First-principles data

Task: estimate the hybrid DFT (HSE06) result for Ga3AlAs2Sb2 in R3m.
Answer: theoretical smallest direct gap 0.266 eV

Q: What does SCAN+rVV10 give for Zr3TaC2N2 in R-3m?
A: The mean atomic volume is 11.9 Å^3/atom.

Q: What does vdW-DF-cx give for GaAlSb2 in Pmm2?
A: The directional harmonic mean hole mass ⟨1/mh*⟩⁻¹ is 0.094 m0.

Q: What does DFT-PBEsol give for SrAu5 in P6/mmm (on the lattice of SrPt5)?
A: The ρ × λ parallel to the c axis is 9.114 10⁻¹⁶ Ω m².

Q: What does PET-OMat-S (machine-learned potential) give for Hf2C in P-31m (on the lattice of Ta2C) (remark: without LO-TO splitting)?
A: The top zone-centre optical mode is 706 cm-1.

Q: What does PET-MAD-S 1.6 (machine-learned potential) give for AgCu2InSe4 in I-42m?
A: The shear modulus (VRH average) is 10.98 GPa, the polycrystalline Young's modulus (Hill) is 31.05 GPa, the C11 is 68.76 GPa, the C12 is 53.12 GPa, the C13 is 56.82 GPa and the C33 is 67.89 GPa.

Q: What does MACE-MPA-0 (machine-learned potential) give for BaAlAu2Zn in I-4m2?
A: The ΔHf is -0.55 eV atom⁻¹.

Q: What does BLYP give for Mg2RuH6 in Fm-3m?
A: The ΔHf is -0.31 eV atom⁻¹.

Task: estimate the rMS-RPBEl result for germanium monoxide (GeO) in P213.
Answer: mean atomic volume 15.2 Å^3/atom

Task: estimate the HISS result for LiInSSe in I212121 (-3% uniaxial strain along [100]).
Answer: theoretical Eg 3.24 eV

Q: What does PBEsol+DMFT give for HfMoGe4 in C2/m?
A: The maximum PM-phase persistent d-shell moment is 0.049 μ_B, the largest instantaneous d-shell magnetic moment is 1.744 μ_B and the mass enhancement factor is 1.030.

Q: What does hybrid DFT (HSE06) give for VIr in Pmma (on the lattice of CrIr)?
A: The theoretical Eg is 0.00 eV.

Task: estimate the DFT-PBEsol result for SrCa2LaRu in P4/mmm.
Answer: mean atomic volume 34.5 Å^3/atom

Q: What does r2SCAN+rVV10 give for barium cuprate (BaCuO2) in Cmcm (remark: doubtful: a missing or small moment may come from starting with too little spin, or none)?
A: The near-Fermi-level density of states (DOS, window half-width ≈ 0.2 eV) is 0.167 states/eV per atom.

Task: estimate the DFT (LDA) result for RbScTe2 in P63/mmc.
Answer: lowest zone-center optical phonon frequency (negative if imaginary) 34.77 cm-1

Task: estimate the DFT-PBEsol result for NaSrInF6 in P312 (at 7.5 GPa) (remark: without LO-TO splitting).
Answer: top zone-centre optical mode 530 cm-1

Q: What does SevenNet-l3i5+D3(BJ) (machine-learned potential) give for Ag2TeF6 in P-31m?
A: The ΔHf is -1.64 eV atom⁻¹.

Q: What does rSCAN give for ZrTiNb2N2 in Pm (on the lattice of ZrTiMo2N2)?
A: The near-Fermi-level density of states (DOS, window half-width ≈ 0.2 eV) is 0.354 states/eV per atom.

Q: What does TM give for Al4NPAs2 in P-42m (-2% biaxial strain in the (001) plane)?
A: The mean atomic volume is 17.8 Å^3/atom.

Q: What does DFT (LDA) give for LiScAuAl in F-43m?
A: The directional harmonic mean hole mass ⟨1/mh*⟩⁻¹ is 0.442 m0, the shear modulus (VRH average) is 66.16 GPa, the polycrystalline Young's modulus (Hill) is 164.7 GPa, the C11 is 158.8 GPa and the C12 is 82.06 GPa.

Q: What does HSE06+D3(BJ) give for Ga6Se5S in P3m1 (+1.6% uniaxial strain along [1-100])?
A: The mean atomic volume is 23.3 Å^3/atom.

In experiments on CdIn2Te4 (I-4), the smallest direct gap is 1.25 eV.
Q: What does DD-RSH-CAM give for defect stannite cadmium indium telluride?
A: The theoretical smallest direct gap is 1.483 eV.

Q: What does DFT (r2SCAN) give for Mg3Hf2TiIr3Al3 in Imm2?
A: The average bond length from Hf to its 8 closest atoms is 2.775 angstrom.

Q: What does DFT-PBEsol give for Zr3Ti3Al2Si in P-62m (on the lattice of Zr3Ti3Sn2Si)?
A: The e-ph resistivity at 300 K (I ∥ ab) is 146.4 μΩ·cm, the c-axis ρe-ph at 300 K is 57.19 μΩ·cm, the electron-phonon coupling parameter is 0.559 and the electron mean free path λ (300 K) is 1.757 nm.